Simulation summary

crystal	symmetry	system	theory	remark	result
Mg$_{3}$S$_{4}$Zn	No. 215	native Mg interstitial ($\mathrm{Mg_{i}}$)	r2SCAN with HSE06 band edges	further charges may be stable	charge-state transition level (2+/0) referenced to the VBM 3.29 eV; charge-state transition level (2+/0) under the CBM 0.81 eV
monoclinic HfO$_{2}$	-	Si–Sc complex ($\mathrm{Si_{Hf}}$–$\mathrm{Sc_{Hf}}$)	PBE0	the host may rearrange around Sc_Hf–Si_Hf(+1)	binding energy of the complex for ($\mathrm{Sc_{Hf}}$-$\mathrm{Si_{Hf}}$)$^{1+}$ formed from $\mathrm{Sc_{Hf}}^{0}$ + $\mathrm{Si_{Hf}}^{1+}$ (energy cost of separating the pair) 0.49 eV